Calculated properties

Compound, Symmetry, System, experiment, Functional, Result
orthorhombic ordered Hf0.75Zr0.25O2, No. 38, -, -, GLLB-SC, theoretical band gap 7.62 eV
monoclinic Bi1 Sb1 Te4, No. 12, -, -, HSE06, theoretical band gap 0.00 eV
hexagonal B2 N1 Sb1, No. 187, -, -, rVV10, density ρ 3.992 g/cm3; average nearest-neighbor distance ⟨dNN⟩ 1.944 Å; lattice parameter a 3.368 Å; unit-cell parameter c 6.664 Å; Sb-site bond length averaged over the 3 nearest neighbours 1.944 Å
CoPd, P3m1, +1.2% uniaxial strain along [0001], unstrained CoPd (phase not stated): saturation moment per atom 1.16 μB, PBE, net magnetization 1.09 Bohr magnetons per atom
cubic Mn1 Mo1, No. 221, -, -, PET-OMat-S (machine-learned potential), cell volume per atom 13.4 Å³ per atom
Hg2SSe, P3m1, -, -, Stillinger-Weber (force field), cell volume per atom 26.6 Å³ per atom
Cd4HgTe5, I-4, -, -, PBEsol, lattice parameter a 10.27 Å; unit-cell parameter c 6.492 Å; density ρ 6.252 g/cm3; average nearest-neighbor distance ⟨dNN⟩ 2.810 Å; minimum first-shell distance around Cd 2.809 Å; distance from Cd to its farthest first-shell neighbor 2.810 Å
trigonal As1 B6 Sb5, No. 156, -, -, LDA, GH 92.36 GPa; Hill-averaged Young's modulus 218.5 GPa; stiffness matrix element C11 247.2 GPa; stiffness matrix element C12 53.80 GPa; stiffness matrix element C13 41.02 GPa